Calculated properties

crystal, space group, system, theory, remark, apparent carrier density from the size of the mean Hall coefficient at 295 K [×10²² cm⁻³], Hall mobility at 295 K per nm of mean free path [cm²/(V s)]
Zn5La, "P6/mmm, hexagonal", r2SCAN structure, HSE06 + Boltzmann transport with a constant mean free path, the same calculation in r2SCAN missed its lab check, 2.00, 1.76
LaLiGe2, "Pnma, orthorhombic", "r2SCAN structure, axes b < a < c", LAK + Boltzmann transport with a constant mean free path, the same calculation in r2SCAN missed its lab check; so anisotropic that a polycrystal's value can lie far from the mean, 2.76, 0.470
CdBa, "Pm-3m, cubic", r2SCAN structure, r2SCAN + Boltzmann transport with a constant mean free path, this method missed its lab check, 3.40, 1.16
Nb7As4, "C2/m, monoclinic", "r2SCAN structure, axes b < c < a", PBEsol + Boltzmann transport with a constant mean free path, the same calculation in r2SCAN missed its lab check, 6.92, 0.405
Zr2CuS4, "Fd-3m, cubic", r2SCAN structure, HSE06 + Boltzmann transport with a constant mean free path, the same calculation in r2SCAN missed its lab check, 0.758, 3.68
Tl2Au, "I4/mcm, tetragonal", r2SCAN structure, LAK + Boltzmann transport with a constant mean free path, the same calculation in r2SCAN missed its lab check, 2.58, 1.35
V3B2, "P4/mbm, tetragonal", r2SCAN structure, PBEsol + Boltzmann transport with a constant mean free path, the same calculation in r2SCAN missed its lab check, 2.47, 1.91
Li4RhH4, I4/m, r2SCAN structure, r2SCAN + Boltzmann transport with a constant mean free path, this method missed its lab check, 1.88, 1.63
Li2AuBi, F-43m, r2SCAN structure, HSE06 + Boltzmann transport with a constant mean free path, the same calculation in r2SCAN missed its lab check; the lattice has imaginary phonons at 295 K in one or more functionals, 0.584, 2.42
CuHf4Si4, "C2/m, monoclinic", "r2SCAN structure, axes b < c < a", LAK + Boltzmann transport with a constant mean free path, the same calculation in r2SCAN missed its lab check, 0.980, 2.99
AuBe5-type Cu5Lu, -, r2SCAN structure, LAK + Boltzmann transport with a constant mean free path, the same calculation in r2SCAN missed its lab check, 6.66, 0.706
mercury (Hg), "R-3m, rhombohedral", r2SCAN structure, PBEsol + Boltzmann transport with a constant mean free path, the same calculation in r2SCAN missed its lab check; the lattice has imaginary phonons at 295 K in one or more functionals, 7.06, 0.730